With PET-OMat-S (machine-learned potential), we obtain for tetragonal IrCu₂ in I4/mmm a wavenumber of the lowest-lying optical phonon at the Brillouin zone centre (negative if imaginary) of 129.4 cm-1.